Pd4Pt2Ge3 [Amm2] by r2SCAN meta-GGA (remark: doubtful: the cell and its end members may not have kept one structure) => E_mix (ref. Pt₂Ge and Pd₂Ge, both P6̄2m) -41.46 meV atom⁻¹